Calculated properties

1. monoclinic ZrO2 (P21/c), Ti_Zr-F_i pair, charge -2, spin 1/2, about C1 symmetry, nucleus: Zr with 7 O at 2.03 to 2.33 Å, 3.74 Å from the atom with the most spin: DD-PBE0 on HSE06 geometries (remark: hardly checked against measurements for such a metal; the isotropic part lacks core polarization) ⁹¹Zr dipolar hyperfine term T (A∥ = a_iso + 2T) -0.66 MHz